* Gd₅Mo₂O₁₂ [P1]: r2SCAN+U number of electrons in occupied 2p states per O atom 4.9, mean energy of the filled oxygen 2p states measured from the valence band edge -3.43 eV
* AlLa₃Te₆ [Cmc2₁]: r2SCAN+rVV10 number of electrons in occupied 5p states per Te atom 4.5, mean energy of the filled tellurium 5p states measured from the valence band edge -1.78 eV
* Mn₆Sn₆Zr [P6/mmm]: r2SCAN number of electrons in occupied 5p states per Sn atom 3.0, Sn 5p-band center vs. EF (occupied states) -3.35 eV
* Au₂MgZr₂ [P4/mbm]: r2SCAN number of electrons in occupied 4d states per Zr atom 3.2, Zr 4d-band center vs. EF (occupied states) -2.18 eV, number of electrons in occupied 5d states per Au atom 9.5, Au 5d-band center vs. EF (occupied states) -5.59 eV
* CeGe₂Rh₂ [I4/mmm]: r2SCAN number of electrons in occupied 4s states per Ge atom 1.3, Ge 4s-band center vs. EF (occupied states) -9.52 eV, number of electrons in occupied 4p states per Ge atom 2.7, Ge 4p-band center vs. EF (occupied states) -3.75 eV
* CsI₆NaSn [P312]: r2SCAN+rVV10 number of electrons in occupied 5p states per Cs atom 6.0, mean energy of the filled cesium 5p states measured from the valence band edge -7.30 eV, number of electrons in occupied 5s states per Sn atom 1.3, mean energy of the filled tin 5s states measured from the valence band edge -7.15 eV, number of electrons in occupied 5p states per Sn atom 2.1, number of electrons in occupied 5p states per I atom 5.4
* CGa₂V₃ [P4₁32]: r2SCAN number of electrons in occupied 3d states per V atom 3.9, V 3d-band center vs. EF (occupied states) -2.29 eV, number of electrons in occupied 4s states per Ga atom 1.0, Ga 4s-band center vs. EF (occupied states) -8.24 eV, number of electrons in occupied 4p states per Ga atom 2.5, Ga 4p-band center vs. EF (occupied states) -4.25 eV
* AsInSeZn [R3m]: r2SCAN+rVV10 number of electrons in occupied 3d states per Zn atom 10, mean energy of the filled zinc 3d states measured from the valence band edge -7.04 eV, number of electrons in occupied 5s states per In atom 1.0, mean energy of the filled indium 5s states measured from the valence band edge -6.11 eV, number of electrons in occupied 5p states per In atom 1.7, number of electrons in occupied 4s states per As atom 1.5
* In₂Mg₃Zn [P4/mmm]: r2SCAN number of electrons in occupied 3d states per Zn atom 10, Zn 3d-band center vs. EF (occupied states) -7.62 eV, number of electrons in occupied 5s states per In atom 1.4, In 5s-band center vs. EF (occupied states) -5.46 eV, number of electrons in occupied 5p states per In atom 2.8, In 5p-band center vs. EF (occupied states) -3.08 eV
* GeY [I4₁/amd]: r2SCAN number of electrons in occupied 4d states per Y atom 2.1, Y 4d-band center vs. EF (occupied states) -2.18 eV, number of electrons in occupied 4s states per Ge atom 1.3, Ge 4s-band center vs. EF (occupied states) -8.75 eV, number of electrons in occupied 4p states per Ge atom 2.9, Ge 4p-band center vs. EF (occupied states) -2.71 eV
* Ga₃In₄Sn [Pc]: r2SCAN number of electrons in occupied 4p states per Ga atom 2.0, Ga 4p-band center vs. EF (occupied states) -3.60 eV, number of electrons in occupied 5s states per Sn atom 1.4, Sn 5s-band center vs. EF (occupied states) -6.70 eV, number of electrons in occupied 5p states per Sn atom 2.4, Sn 5p-band center vs. EF (occupied states) -3.17 eV
* AsCoTe [Pmn2₁]: r2SCAN number of electrons in occupied 5s states per Te atom 1.8, Te 5s-band center vs. EF (occupied states) -12.34 eV, number of electrons in occupied 5p states per Te atom 4.1, Te 5p-band center vs. EF (occupied states) -4.28 eV
* Ga₂Y₂Zn [P4/mbm]: r2SCAN number of electrons in occupied 4d states per Y atom 2.2, Y 4d-band center vs. EF (occupied states) -1.72 eV, number of electrons in occupied 3d states per Zn atom 9.9, Zn 3d-band center vs. EF (occupied states) -7.13 eV, number of electrons in occupied 4s states per Ga atom 1.2, Ga 4s-band center vs. EF (occupied states) -6.37 eV
* Rh2CrGa [P4/mmm]: r2SCAN number of electrons in occupied 4d states per Rh atom 8.4, Rh 4d-band center vs. EF (occupied states) -2.94 eV, number of electrons in occupied 3d states per Cr atom 4.8, Cr 3d-band center vs. EF (occupied states) -2.07 eV, number of electrons in occupied 4s states per Ga atom 1.1, Ga 4s-band center vs. EF (occupied states) -7.64 eV
* Ge3MoF9 [Cc]: r2SCAN+U number of electrons in occupied 2p states per F atom 5.6, mean energy of the filled fluorine 2p states measured from the valence band edge -4.49 eV
* La₄N₅Sr [Immm]: r2SCAN number of electrons in occupied 5d states per La atom 1.6, La 5d-band center vs. EF (occupied states) -1.61 eV, number of electrons in occupied 4f states per La atom 0.2, La 4f-band center vs. EF (occupied states) -0.91 eV, number of electrons in occupied 2p states per N atom 4.0, N 2p-band center vs. EF (occupied states) -1.06 eV